| formula | space group | case | functional | calculated band gap [eV] |
|---|---|---|---|---|
| InGaAl2N4 | C2/m, no. 12 | under 5 GPa pressure | r2SCAN | 2.83 |